bare W(100), one impact of a neutral 25 eV He atom, incident along the normal, on a line that passes 0.70 Å from W at the top and 1.57 Å from W 1.5 Å below the top, slab at 0 K, depths below the host's highest atom, negative above it by r2SCAN molecular dynamics (remark: one trajectory, not a mean) -> distance from the projectile to the nearest atom at 10.8 fs 1.45 Å, distance from the projectile to the nearest atom at 12.8 fs 2.06 Å, distance from the projectile to the nearest atom at 18.9 fs 1.80 Å, distance from the projectile to the nearest atom at 25 fs 1.54 Å, distance from the projectile to the nearest atom at 31.4 fs 2.06 Å, distance from the projectile to the nearest atom at 37.2 fs 3.93 Å
bare Pt(111), one impact of a neutral 4 eV Xe atom, incident at 45° from the normal, on a line that passes 0.94 Å from Pt at the top and 1.90 Å from Pt at the top, slab at 0 K, depths below the host's highest atom, negative above it by r2SCAN molecular dynamics (remark: one trajectory, not a mean) -> distance from the projectile to the nearest atom at 1.3 fs 4.47 Å, distance from the projectile to the nearest atom at 27.2 fs 3.91 Å, distance from the projectile to the nearest atom at 53.6 fs 3.36 Å, distance from the projectile to the nearest atom at 80.1 fs 2.86 Å, distance from the projectile to the nearest atom at 107.3 fs 2.46 Å, distance from the projectile to the nearest atom at 125.1 fs 2.37 Å
pristine ($\bar{1}$11) facet of m-HfO$_{2}$, one impact of a neutral 15 eV Ar atom, incident along the normal, aimed at a point 0.1 Å from the highest atom, which is O, on a line that passes 0.10 Å from O at the top and 1.82 Å from Hf 0.9 Å below the top, slab at 0 K, depths below the host's highest atom, negative above it by r2SCAN molecular dynamics (remark: one trajectory, not a mean) -> distance from the projectile to the nearest atom at 1.3 fs 3.34 Å, distance from the projectile to the nearest atom at 8.9 fs 2.69 Å, distance from the projectile to the nearest atom at 16.7 fs 2.08 Å, distance from the projectile to the nearest atom at 25.8 fs 1.74 Å, distance from the projectile to the nearest atom at 28.1 fs 1.78 Å, distance from the projectile to the nearest atom at 66.8 fs 2.42 Å
silicon (100) (clean p(2×2) buckled-dimer starting surface, added chlorine coverage 10.2 nm⁻²), one impact of a neutral 25 eV Ar atom, incident along the normal, aimed at a point 0.1 Å from the middle of the widest gap between the top atoms, on a line that passes 0.29 Å from Cl 1.1 Å below the top and 0.60 Å from Si 3.0 Å below the top, slab at 0 K, depths below the host's highest atom, negative above it by r2SCAN molecular dynamics (remark: one trajectory, not a mean) -> distance from the projectile to the nearest atom at 60.1 fs 3.00 Å, distance from the projectile to the nearest atom at 91.1 fs 2.71 Å, distance from the projectile to the nearest atom at 164.9 fs 3.55 Å, distance from the projectile to the nearest atom at 200.9 fs 3.75 Å, distance from the projectile to the nearest atom at 236.9 fs 3.83 Å, distance from the projectile to the nearest atom at 308.9 fs 3.99 Å
uncovered Mo(110) substrate, one impact of a neutral 25 eV H atom, incident perpendicular to a 0 K slab, targeted 0.1 Å from the uppermost Mo atom, undeflected path passing 0.10 Å from a top Mo atom and 1.47 Å from one 2.1 Å below the top, depths positive below and negative above the uppermost host atom by r2SCAN molecular dynamics (remark: one trajectory, not a mean; leaves out the loss to the electrons, which may be larger) -> distance from the projectile to the nearest atom at 5.2 fs 1.87 Å, distance from the projectile to the nearest atom at 6.1 fs 2.51 Å
a-Si$_{3}$N$_{4}$ with F and NH (rearranged structure), one impact of a neutral 25 eV Ar atom, incident along the normal, aimed at a point 0.1 Å from the middle of the widest gap between the top atoms, on a line that passes 0.24 Å from H 1.7 Å below the top and 0.37 Å from N 2.5 Å below the top, slab at 0 K, depths below the host's highest atom, negative above it by r2SCAN molecular dynamics (remark: one trajectory, not a mean; a learned potential made the glass) -> distance from the projectile to the nearest atom at 1.2 fs 2.95 Å, distance from the projectile to the nearest atom at 7.1 fs 2.30 Å, distance from the projectile to the nearest atom at 13 fs 1.71 Å, distance from the projectile to the nearest atom at 19.7 fs 1.62 Å, distance from the projectile to the nearest atom at 24.3 fs 1.80 Å, distance from the projectile to the nearest atom at 27.8 fs 1.88 Å
amorphous SiO$_{2}$ with 1.4 free OH groups per nm², one impact of a neutral 50 eV Ar atom, incident at 75° from the normal, on a line that passes 1.57 Å from O 0.6 Å below the top and 1.87 Å from O 0.4 Å below the top, slab at 0 K, depths below the host's highest atom, negative above it by r2SCAN molecular dynamics (remark: one trajectory, not a mean; a learned potential made the glass) -> distance from the projectile to the nearest atom at 23.7 fs 1.84 Å, distance from the projectile to the nearest atom at 26.4 fs 1.94 Å, distance from the projectile to the nearest atom at 40.4 fs 1.96 Å, distance from the projectile to the nearest atom at 54.6 fs 2.56 Å, distance from the projectile to the nearest atom at 64 fs 2.47 Å, distance from the projectile to the nearest atom at 78.1 fs 3.51 Å
graphite(0001) slab, one impact of a neutral 56 eV Ar atom, incident at 90° to the surface plane, undeflected path 0.70 Å from one C and 0.72 Å from a second, both in the topmost layer, target temperature 0 K, depth increasing inward from the highest host atom by r2SCAN molecular dynamics (remark: one trajectory, not a mean) -> distance from the projectile to the nearest atom at 0.8 fs 3.39 Å, distance from the projectile to the nearest atom at 4.7 fs 2.76 Å, distance from the projectile to the nearest atom at 8.7 fs 2.15 Å, distance from the projectile to the nearest atom at 13 fs 1.62 Å, distance from the projectile to the nearest atom at 17 fs 1.39 Å, distance from the projectile to the nearest atom at 18.2 fs 1.39 Å
uncovered Cu(111) substrate, one impact of a neutral 25 eV Ar atom, incident at 90° to the surface plane, undeflected path 0.71 Å from one Cu and 1.90 Å from a second, both in the topmost layer, target temperature 0 K, depth increasing inward from the highest host atom by r2SCAN molecular dynamics (remark: one trajectory, not a mean) -> distance from the projectile to the nearest atom at 1.2 fs 3.99 Å, distance from the projectile to the nearest atom at 7.1 fs 3.35 Å, distance from the projectile to the nearest atom at 13 fs 2.72 Å, distance from the projectile to the nearest atom at 19 fs 2.10 Å, distance from the projectile to the nearest atom at 25.4 fs 1.55 Å, distance from the projectile to the nearest atom at 28.6 fs 1.45 Å
single-layer MoS$_{2}$, one impact of a neutral 75 eV Ar atom, at normal incidence, aiming point 0.1 Å from the center of the largest gap between surface atoms, line of incidence 1.73 and 1.87 Å from two surface S atoms, substrate at 0 K, depths relative to the highest substrate atom, positive into the substrate by r2SCAN molecular dynamics (remark: one trajectory, not a mean) -> distance from the projectile to the nearest atom at 22.6 fs 2.03 Å, distance from the projectile to the nearest atom at 31.3 fs 1.93 Å, distance from the projectile to the nearest atom at 40.5 fs 1.93 Å, distance from the projectile to the nearest atom at 53.7 fs 3.03 Å, distance from the projectile to the nearest atom at 62.1 fs 4.05 Å
bare MgO(100), one impact of a neutral 35 eV Ar atom, incident along the normal, on a line that passes 1.09 Å from O at the top and 1.11 Å from Mg at the top, slab at 0 K, depths below the host's highest atom, negative above it by r2SCAN molecular dynamics (remark: one trajectory, not a mean) -> distance from the projectile to the nearest atom at 28 fs 1.65 Å, distance from the projectile to the nearest atom at 42.1 fs 2.07 Å, distance from the projectile to the nearest atom at 113 fs 2.05 Å, distance from the projectile to the nearest atom at 141.8 fs 2.43 Å, distance from the projectile to the nearest atom at 176.4 fs 3.34 Å, distance from the projectile to the nearest atom at 198.3 fs 4.11 Å